Calculated properties

orthorhombic Na4PbF6 (Cmcm, no. 63)
functional: r2SCAN shifted to the HSE06 gap
a-axis refractive index at 589 nm: 1.57
refractive index n along [010] at λ = 589 nm: 1.54
refractive index along the c axis at 589 nm: 1.54

AgCrZrS4 (Cm)
functional: r2SCAN shifted to the HSE06 gap
refractive index at 589 nm nearly parallel to a*: 3.29
principal refractive index at 589 nm (axis inclined 5° to c): 3.84
refractive index n along [010] at λ = 589 nm: 4.02

CsMn2SnCl8 (P-3)
functional: r2SCAN+U+rVV10 shifted to the HSE06 gap
index of refraction at 589 nm for light polarized perpendicular to the c-axis: 2.09
refractive index along the c axis at 589 nm: 2.17

triclinic C18H28N2Si2 (P-1, no. 2)
functional: r2SCAN+rVV10 shifted to the HSE06 gap
principal refractive index at 589 nm (axis inclined 23° to c): 1.58
index of refraction at 589 nm along a principal axis tilted 22° from a: 1.78
principal refractive index at 589 nm (34° from b): 2.02

triclinic C20H14SSe (P-1, no. 2)
functional: r2SCAN+rVV10 shifted to the HSE06 gap
principal refractive index at 589 nm (26° from b): 1.86
principal refractive index at 589 nm (axis inclined 36° to c): 1.92
index of refraction at 589 nm along a principal axis tilted 51° from a: 2.03

monoclinic SrAgCrSe3 (P21/m, no. 11)
functional: r2SCAN shifted to the HSE06 gap
refractive index at 589 nm nearly parallel to a*: 3.32
principal refractive index at 589 nm (axis inclined 8° to c): 3.68
refractive index n along [010] at λ = 589 nm: 3.74

Pb2CdO2BrCl (Cm)
functional: r2SCAN+rVV10 shifted to the HSE06 gap
principal refractive index at 589 nm (axis inclined 57° to c): 2.23
index of refraction at 589 nm along a principal axis tilted 24° from a: 2.27
refractive index n along [010] at λ = 589 nm: 2.29

C10H28Cl2N2O2S2 (P-1)
functional: r2SCAN+rVV10 shifted to the HSE06 gap
principal refractive index at 589 nm (18° from b): 1.61
principal refractive index at 589 nm (axis inclined 33° to c): 1.65
index of refraction at 589 nm along a principal axis tilted 43° from a: 1.68